First-principles data

At the CCSD(T)//ωB97X-D3(BJ) level, the gas-phase dissociative ionization e⁻ + Rh(allyl)2 → Rh(allyl) + allyl⁺ + 2 e⁻ (remark: not checked against measurements) shows a thermodynamic threshold (T = 0 K) of 10.73 eV.
According to RPBE//rev-vdW-DF2, Si* + WF6* → SiF* + WF5* on Si-terminated tetragonal WSi2(112) (remark: this method puts whole depositions too far uphill; the surface itself rearranges) has a ΔE_rxn (species adsorbed separately) of -0.40 eV.
According to DFT-HSE06, Sc-doped wurtzite GaN with Sc on 50% of cation sites (fully relaxed, single Ga24Sc24N48 SQS) (remark: not checked against measurements) has a kt^2 of 23.0 %.
At the B2GP-PLYP-D3(BJ)//ωB97X-D3(BJ) level, the gas-phase dissociation SiH2(NMe2) → SiH(NMe2) + H (remark: not checked against measurements) shows a BDE(0 K) of 2.13 eV.